Calculated properties

Compound & Space group & Functional & Average nearest-neighbor distance around I (CN = 4) [Å] \\
\hline
K2InBiI4Br2 & P1 & HSE06 & 3.432 \\
BiBr$_5$IInK$_2$ & P1 & HSE06 & 3.430 \\
BrCaI$_2$K & P1 & HSE06 & 3.347 \\